First-principles data

Formula & Symmetry & System & Method & Formation energy [eV/atom] \\
\hline
Nb3TeS3 & P63/m & random alloy & r²SCAN+rVV10 & -1.08 \\
Sn$_{0.967}$C$_{0.033}$ & Fd$\bar{3}$m, No. 227 & chemically disordered alloy & DFT-r2SCAN & 0.11 \\